Task: estimate the r²SCAN result for a (11-20)-oriented slab of AuK2Cs3As2 (about 9 Å thick (on the ordered crystal's own axes), with Cu for the outermost Au).
Answer: VBM depth below vacuum 2.12 eV

Q: What does HSE12s give for Li substituting for Sn in hexagonal Mn3Sn (P63/mmc) (1 in 6) (remark: doubtful: the cell may not be fully relaxed)?
A: The DOS within ~0.4 eV of E_F is 0.454 states/eV per atom, the near-E_F spin polarization is -54.07 %, the net spin magnetization integrated over the cell is 75.59 Bohr magnetons and the maximum site-projected spin moment is 4.316 Bohr magnetons.

Task: estimate the r²SCAN result for Hf_Nb in W7Nb (P4/mmm) (1 in 4).
Answer: a 4.505 Å, c lattice constant 6.375 Å, average distance from the dopant site to its 8 nearest neighbors 2.792 Å and change in cell volume per atom 0.355 %

Task: estimate the r²SCAN result for the Fe2V3(101) surface (P4/mmm) (11.2 Å film) (remark: doubtful: two programs disagree under PBEsol).
Answer: magnetic moment per atom 0.50 μB/atom

Q: What does GGA-PBEsol give for a (101)-oriented slab of Zn4Sc5La (about 10 Å thick (on the ordered crystal's own axes), with Hf for the outermost Sc)?
A: The average nearest-neighbor distance ⟨d_NN⟩ is 2.844 Å, the thickness d from the bottommost to the topmost atom is 8.972 Å and the distance from a substituted site to the nearest host atom in the film is 2.784 Å.

Q: What does HSE give for Ir_Si in tetragonal SiS2 (1 in 8)?
A: The theoretical widest band gap in the vicinity of the Fermi level is 1.230 eV, the net spin magnetization integrated over the cell is 1 Bohr magnetons and the maximum site-projected spin moment is 0.439 Bohr magnetons.

Q: What does HSE give for Yb2Pd3Ir (R-3m) (remark: 4f levels left out)?
A: The theoretical energy band gap is 0.00 eV.

Q: What does GGA-PBEsol give for the (010) surface of UAg2Tl2Se4 (C2/m) (6.3 Å film)?
A: The γ_surf is 0.51 J/m2.

Q: What does HSE give for As_P (site 2 of 2) in Cu2MgP2O8 (P1) (1 in 8)?
A: The theoretical energy gap between occupied and unoccupied states is 3.686 eV, the net spin magnetization integrated over the cell is 0.000 Bohr magnetons and the maximum site-projected spin moment is 0.806 Bohr magnetons.

Task: estimate the GGA-PBEsol result for CdZnCs4Sb2H2 (Pm) (remark: doubtful).
Answer: hole conductivity effective mass (directional harmonic mean) 0.393 mₑ

Q: What does r²SCAN give for Bi substituting for Nb in NbTe4 (C2/c) (1 in 6) (remark: doubtful: it includes the strain energy of another functional's geometry)?
A: The ΔE_sub is 2.64 eV.

Q: What does HSE give for Sb substituting for Te (next to 1 Cd and 3 Zn) in MgCd2ZnTe4 (R3m) (1 in 16)?
A: The theoretical energy gap between occupied and unoccupied states is 0.000 eV.